DFT (r2SCAN) predicts that Sb-site Ge (GeSb) in Mg3Sb2 (P-3m1) (1 out of 12) has a theoretical widest gap in the density of states around EF of 0.487 eV and a theoretical energy separation between the highest filled and lowest empty states of 0.000 eV. When undoped Mg3Sb2 (hexagonal, P-3m1) is measured, the band gap is 0.82 eV.

hybrid DFT (HSE06) predicts that Te-site As (AsTe) in a sheet of ordered Sc2S0.5Se1.5Te (1 out of 4) has a theoretical widest gap in the density of states around EF of 0.591 eV.

vdW-DF predicts that S-site P (PS) (site 1 of 2) in LiHS (Pmc21) (1 out of 8) has a theoretical widest gap in the density of states around EF of 2.323 eV and a theoretical energy separation between the highest filled and lowest empty states of 0.544 eV.

DFT (PBEsol) gives a neutral Zn-on-Mg antisite (site 2 of 3) in Mg5ZnO6 (Cmmm) (24-atom cell) a theoretical widest gap in the density of states around EF of 2.544 eV and a theoretical energy separation between the highest filled and lowest empty states of 2.544 eV.

RPBE predicts that ordered AlAs0.5Sb0.5 (R3m) has a theoretical widest gap in the density of states around EF of 0.709 eV and a theoretical energy separation between the highest filled and lowest empty states of 0.709 eV.

B3LYP+D4 predicts that Li-site Ag (AgLi) in LiKSe (P4/nmm) (1 out of 16) has a theoretical widest gap in the density of states around EF of 3.850 eV and a theoretical energy separation between the highest filled and lowest empty states of 3.850 eV.

rev-vdW-DF2 predicts that ordered WSe0.25Te1.75 (Cm) has a theoretical widest gap in the density of states around EF of 0.745 eV and a theoretical energy separation between the highest filled and lowest empty states of 0.745 eV.

optB88-vdW gives a neutral O monovacancy (VO) (3-fold site) in ordered Zr0.75Ti0.25O2 (I-42m) (simulation box of 24 atoms) a theoretical widest gap in the density of states around EF of 2.320 eV and a theoretical energy separation between the highest filled and lowest empty states of 0.674 eV.

DFT (PBE) gives CrAl3Cd2S8 (R-3m) a theoretical widest gap in the density of states around EF of 1.448 eV and a theoretical energy separation between the highest filled and lowest empty states of 1.448 eV.

HSE06@PBE gives O-site S (SO) in rock-salt ZnO (1 out of 16) a theoretical widest gap in the density of states around EF of 2.169 eV and a theoretical energy separation between the highest filled and lowest empty states of 2.169 eV. Experiment gives undoped ZnO (phase not stated) a band gap of 3.37 eV (intrinsic ZnO).

HSE06+D4 predicts that a neutral O vacancy in Mg2SiO4 (Fd-3m) (56-atom cell) has a theoretical widest gap in the density of states around EF of 4.173 eV and a theoretical energy separation between the highest filled and lowest empty states of 4.173 eV. As measured, undoped Mg2SiO4 (forsterite, olivine, Pnma) has a band gap of 8.8 eV (approximate).

B3LYP predicts that ordered Ge1.5Si1.5N4 (P-6) has a theoretical widest gap in the density of states around EF of 5.212 eV and a theoretical energy separation between the highest filled and lowest empty states of 5.212 eV.